DFT results

Crystal, Case, Method, Length of the newly formed Al–O bond in the product [Å], Length of the newly formed H–O bond in the product [Å]
"hydroxylated α-cristobalite SiO2(101) (single silanols, 4.9 OH/nm²)", "reaction O-AlH2(NEtMe2)* + H2O → O-AlH(OH)(NEtMe2)* + H2 (co-reactant's ligand exchange; following O-H* + AlH3(NEtMe2) → O-AlH2(NEtMe2)* + H2; the grafted Al is bonded to one O of the surface), 1.63 nm² cell", r²SCAN+rVV10, 1.75, 1.00